DFT results

## La₃RhGa₃ (C2/m)
DFT (r2SCAN) results
4s-projected electron count per Ga site in the occupied bands: 1.1
E_F-referenced center of mass of the occupied Ga 4s partial DOS: -6.13 eV
4p-projected electron count per Ga site in the occupied bands: 2.1
E_F-referenced center of mass of the occupied Ga 4p partial DOS: -1.79 eV

## MgSi (Cmcm)
DFT (r2SCAN) results
3p-projected electron count per Si site in the occupied bands: 3.6
E_F-referenced center of mass of the occupied Si 3p partial DOS: -3.75 eV

## Ra₄CaS₅ (R3̄m)
hybrid DFT (HSE06) results
calculated band-gap energy: 3.2 eV

## Sc₂CoCuGa₄ (Amm2)
DFT (r2SCAN) results
unscreened intraband plasma energy: 3.64 eV
smallest eigenvalue of the unscreened plasma frequency tensor: 2.66 eV
lowest volume plasmon energy E_p: 14.72 eV
percentage of solar radiation absorbed by an opaque slab: 45 %
T_vis of a 10 nm film: 22 %
width of the hyperbolic region: 0.00 eV